Relaxed structures from a DFT study of Cl on S's site next to interstitial H in ZnS (F-43m)

They can include metastable forms, forms that only their symmetry keeps from distorting, and reference structures, such as a clean host or a free molecule. Many lattices were held, and may come from another functional. Learned potentials proposed many of the starting structures, and made any amorphous part.

A supercell with the defect (1 Cl, 1 H, 107 S and 108 Zn atoms), relaxed in r2SCAN:
217
Lattice="0 16.1704 0 -16.1704 0 0 0 0 16.1704" pbc="T T T"
Zn -10.776 0.005 -0.001
Zn -2.69 8.102 0.005
Zn -8.084 13.473 0.003
Zn -5.345 16.124 0
Zn -2.525 13.199 0.171
S -9.433 1.35 1.347
S -4.107 1.431 1.336
S -6.763 4.07 1.339
S -1.347 4.064 1.347
S -14.82 6.745 1.349
S -9.433 6.736 1.347
S -4.045 6.745 1.346
S -12.102 9.408 1.339
S -1.347 9.453 1.347
S -14.727 12.056 1.3
S -9.433 12.127 1.347
H -1.348 12.848 1.348
S -12.124 14.829 1.345
Cl -1.348 15.434 1.346
S -14.759 1.431 1.359
S -12.102 4.07 1.356
S -6.763 9.408 1.356
S -4.139 12.057 1.395
S -6.741 14.829 1.35
Zn -0.171 13.199 2.524
Zn -8.09 0.005 2.697
Zn -16.168 2.732 2.698
Zn -10.799 2.675 2.7
Zn -5.441 2.751 2.712
Zn -13.47 5.408 2.699
Zn -8.111 5.39 2.707
Zn -2.703 5.407 2.703
Zn -10.766 8.078 2.703
Zn -5.41 8.068 2.704
Zn -0.005 8.102 2.69
Zn -13.433 10.745 2.701
Zn -8.088 10.78 2.701
Zn -2.725 10.763 2.726
Zn -10.781 13.473 2.692
Zn -5.42 13.479 2.704
Zn -13.521 16.123 2.695
Zn -2.859 0.265 2.859
S -14.961 14.734 3.904
S -12.157 1.319 4.029
S -6.743 1.353 4.048
S -9.446 4.027 4.048
S -1.346 6.745 4.045
S -14.817 9.43 4.048
S -12.13 12.132 4.042
S -9.435 14.824 4.04
S -4.033 14.834 4.033
S -1.336 1.431 4.106
S -14.814 4.06 4.051
S -4.054 4.062 4.054
S -12.12 6.741 4.051
S -6.757 6.729 4.054
S -9.437 9.438 4.052
S -4.065 9.399 4.065
S -6.748 12.128 4.059
S -1.395 12.056 4.14
Zn -13.553 13.492 5.312
Zn 0 16.124 5.344
Zn -5.399 0.002 5.399
Zn -13.482 2.68 5.383
Zn -8.1 2.687 5.402
Zn -2.712 2.75 5.44
Zn -16.166 5.408 5.396
Zn -10.785 5.381 5.396
Zn -5.409 5.397 5.409
Zn -13.47 8.086 5.395
Zn -8.096 8.088 5.401
Zn -2.704 8.068 5.41
Zn -16.164 10.745 5.433
Zn -10.786 10.792 5.397
Zn -5.398 10.77 5.398
Zn -8.096 13.479 5.396
Zn -2.703 13.479 5.42
Zn -10.801 16.159 5.383
S -14.836 1.319 6.708
S -9.444 1.331 6.736
S -4.048 1.353 6.743
S -12.131 4.027 6.734
S -6.747 4.032 6.747
S -14.814 6.741 6.745
S -9.437 6.731 6.742
S -12.125 9.436 6.74
S -6.748 9.432 6.748
S -14.823 12.132 6.736
S -9.437 12.134 6.743
S -4.06 12.128 6.748
S -12.168 14.805 6.698
S -6.739 14.824 6.739
S -1.35 14.829 6.741
S -1.339 4.07 6.763
S -4.054 6.729 6.757
S -1.356 9.408 6.763
Zn -2.696 0.005 8.09
Zn -16.166 2.675 8.067
Zn -10.782 2.685 8.083
Zn -5.402 2.687 8.1
Zn -13.469 5.381 8.081
Zn -8.091 5.386 8.091
Zn -2.707 5.39 8.111
Zn -16.162 8.078 8.1
Zn -10.78 8.085 8.085
Zn -5.401 8.088 8.096
Zn -13.469 10.792 8.08
Zn -8.092 10.788 8.092
Zn -2.701 10.78 8.088
Zn -10.801 13.488 8.065
Zn -5.396 13.479 8.096
Zn -0.003 13.473 8.084
Zn -13.483 16.159 8.064
Zn -8.09 16.166 8.09
S -12.129 1.331 9.421
S -6.736 1.331 9.444
S -1.347 1.35 9.433
S -14.817 4.027 9.419
S -9.433 4.03 9.433
S -4.048 4.027 9.446
S -12.123 6.731 9.428
S -6.742 6.731 9.437
S -1.347 6.736 9.433
S -14.813 9.438 9.429
S -9.432 9.432 9.432
S -4.052 9.438 9.437
S -12.123 12.134 9.428
S -6.743 12.134 9.437
S -1.347 12.127 9.433
S -14.825 14.824 9.43
S -9.433 14.814 9.433
S -4.04 14.824 9.435
Zn 0.001 0.005 10.776
Zn -13.463 2.686 10.766
Zn -8.083 2.685 10.782
Zn -2.7 2.675 10.799
Zn -16.158 5.39 10.754
Zn -10.775 5.385 10.775
Zn -5.396 5.381 10.785
Zn -13.465 8.088 10.77
Zn -8.085 8.085 10.78
Zn -2.703 8.078 10.766
Zn -16.164 10.78 10.777
Zn -10.773 10.788 10.774
Zn -5.397 10.792 10.786
Zn -13.469 13.479 10.77
Zn -8.065 13.488 10.8
Zn -2.692 13.473 10.782
Zn -10.775 16.166 10.775
Zn -5.383 16.159 10.801
S -9.421 1.331 12.129
S -14.818 1.353 12.122
S -12.119 4.032 12.119
S -6.734 4.027 12.131
S -1.356 4.07 12.102
S -14.811 6.729 12.108
S -9.428 6.731 12.123
S -4.051 6.741 12.12
S -12.117 9.432 12.117
S -6.74 9.436 12.125
S -1.339 9.409 12.102
S -14.806 12.128 12.118
S -9.428 12.134 12.123
S -4.042 12.132 12.13
S -12.126 14.824 12.126
S -1.345 14.829 12.124
S -4.03 1.319 12.157
S -6.698 14.805 12.167
Zn -16.154 2.751 13.425
Zn -2.701 10.746 13.434
Zn -16.163 13.479 13.446
Zn -13.466 0.003 13.466
Zn -10.766 2.686 13.463
Zn -5.383 2.68 13.482
Zn -13.456 5.396 13.456
Zn -8.081 5.381 13.469
Zn -2.699 5.408 13.47
Zn -16.162 8.068 13.456
Zn -10.77 8.088 13.465
Zn -5.395 8.086 13.47
Zn -13.467 10.77 13.467
Zn -8.08 10.792 13.469
Zn -10.77 13.479 13.469
Zn -2.695 16.124 13.521
Zn -8.065 16.159 13.483
Zn -5.313 13.492 13.553
S -1.3 12.057 14.727
S -6.708 1.319 14.836
S -12.122 1.353 14.818
S -1.359 1.431 14.759
S -9.419 4.027 14.817
S -14.811 4.062 14.811
S -4.051 4.061 14.814
S -12.108 6.729 14.811
S -6.745 6.741 14.814
S -1.349 6.745 14.82
S -14.799 9.398 14.799
S -9.428 9.438 14.813
S -4.048 9.43 14.817
S -12.117 12.128 14.806
S -6.736 12.132 14.823
S -14.831 14.833 14.832
S -9.43 14.824 14.825
S -3.905 14.735 14.96
Zn -16.006 0.265 16.006
Zn -16.139 10.762 16.14
Zn -8.067 2.675 16.166
Zn -2.697 2.732 16.168
Zn -13.425 2.751 16.154
Zn -16.162 5.407 16.162
Zn -10.754 5.39 16.158
Zn -5.396 5.408 16.166
Zn -13.456 8.068 16.162
Zn -8.1 8.078 16.162
Zn -5.432 10.746 16.164
Zn -10.777 10.78 16.164
Zn -13.446 13.479 16.162
